Computed values

Sc2BiO2 (I4/mmm), (101) surface, 7.0 Å film
functional: r²SCAN+D3(BJ)-ATM
remark: doubtful: the k-mesh, or the interpolation on it, may be too coarse
WF: 3.0 eV

CaAg2Ga (100) (Pnma), 11.6-Å-thick slab
functional: MS-B86bl
WF: 2.6 eV

Ag5Al, (11-20)-oriented slab, film thickness ~9 Å, {110}-oriented with respect to the parent cubic axes, Pd in place of the outermost Ag
functional: r2SCAN meta-GGA
WF: 4.6 eV

Hf2TaNbGe2 (001) (Immm), 7.3-Å-thick slab
functional: HSE06 hybrid DFT
WF: 3.2 eV

Y2Rh2Zn (100) (C2/c), 9.5-Å-thick slab
functional: HSE12s
WF: 3.2 eV

IrCu (101) (P4/nmm), 10.1-Å-thick slab
functional: GGA-PBEsol
WF: 5.1 eV

CaMg5La2 (100) (I4/mmm), 9.9-Å-thick slab
functional: GGA-PBEsol
remark: doubtful: the cells may differ in a second way, such as a distortion that only some of them made, so their differences needn't come from the stated change
WF: 3.2 eV

Cu5Si (10-10) (P-62m), 11.4-Å-thick slab
functional: DFT-LDA
WF: 4.9 eV